| formula | space group | system | theory | remark | result |
|---|---|---|---|---|---|
| monoclinic Fe₁₃Ge₂(20-1) surface | C2/m | - | DFT-r2SCAN | - | workfunction 4.05 eV |
| tetragonal NaGaS₂ | I-42d | - | DFT-r2SCAN | - | shear elastic modulus 13 GPa; Young's modulus of elasticity 35 GPa |
| MnRuAs4 | P2/m | - | DFT-r2SCAN | - | magnetization M 0.00 μ_B/atom |
| BeAl2SiN4 | Pc | - | a learned potential, quasi-harmonic to first order, on a structure that the potential relaxed and DFT didn't | - | MLIP-predicted CLTE at T = 300 K, averaged over the three axes 3.1 ppm/K; average coefficient of linear thermal expansion between 300 and 1000 K from a machine-learned interatomic potential 5.2 ppm/K; Grüneisen parameter γ at 300 K (MLIP) 0.83; thermal pressure coefficient αK_T at 300 K (MLIP) 2.03 MPa/K |
| O3-NaVO₂(10-14) surface | - | - | DFT-r2SCAN | - | valence band maximum below the vacuum level 2.59 eV |
| MgMo2O5 | Cmcm | - | DFT-r2SCAN | - | shear elastic modulus 55 GPa; Young's modulus of elasticity 147 GPa |
| orthorhombic Cs₃AuPb₄ | Pmmn | - | DFT-r2SCAN | - | formation energy from the elements -0.40 eV per atom |
| rutile ruthenia | - | - | DFT-r2SCAN | - | shear elastic modulus 109 GPa; Young's modulus of elasticity 288 GPa |
| NH4CaCl3 | Pmc21 | (100) surface | DFT-r2SCAN | - | E_surf 0.26 J/m^2 |
| monoclinic Sr₂NdRuO₆ | P2₁/c | - | DFT-r2SCAN | 4f moments left out | magnetization M 0.00 μ_B/atom |
| orthorhombic Cs₂Ni₃S₄ | Fmmm | - | the RPA on formation and cohesion (on r2SCAN's orbitals) | - | formation energy E_f at the RPA level -0.85 eV per atom |
| tetragonal Ti₄O₅ | I4/m | - | DFT (HSE06) | - | bandgap of the HSE06 calculation used as input to G0W0 1.07 eV |
| tetragonal K₂NaVOF₅ | I4mm | - | r2SCAN+U | - | volumetric mass density 3.11 g cm⁻³; E_compound − E_competing phases -32 meV/atom |
| monoclinic CuAs₂O₆ | C2/m | - | r2SCAN+U+rVV10 | - | B0 171 GPa |
| tetragonal Ra₄Hf₃O₁₀ | I4/mmm | - | DFT-r2SCAN | - | shear elastic modulus 73 GPa; Young's modulus of elasticity 185 GPa |
| L10-ordered MnIr | - | - | r2SCAN+DMFT at 600 K with a fixed double counting, paramagnetic | - | DMFT gap in the paramagnetic phase 0.0 eV; maximum root-mean-square z component of the instantaneous local moment in DMFT 2.92 μB; largest dynamically screened local magnetic moment along a single axis in the paramagnetic phase (DMFT) 2.34 μB |